First-principles data

| crystal | case | method | remark | result |
|---|---|---|---|---|
| H/Si(001)-(2×1) | band of the scissor of SiH2 bonded to two Si (one mode per cell) at the reacting site before the step H* + H* → H2(g) (with one atom from each of two neighbouring top atoms that aren't dimerised (SiH-H and GeH-H); each site atom also has an outer H), 2.4 nm² cell | DFT-PBEsol | not checked against measurements; rough, from few k-points | infrared intensity (per cell, summed over both in-plane directions) 7.5 km/mol |
| amorphous SiO2 surface with 4.1 OH groups per nm² | band of the bend of OH bonded to Si (mixed with the Si-O stretch of OH bonded to Si; motion of the slab's own bonds; the higher in wavenumber of 2 such; one mode per cell) at the reacting site before the step O-H* + O-Hf(NEtMe)3* → (O)2Hf(NEtMe)2* + HNEtMe (earlier: Hf(NEtMe)4 binds at O-H and loses NEtMe as HNEtMe), 1.5 nm² cell | r2SCAN+rVV10 | not checked against measurements; one small patch, and a learned potential made the glass | infrared intensity (per cell, field normal to the surface) 0.2 km/mol |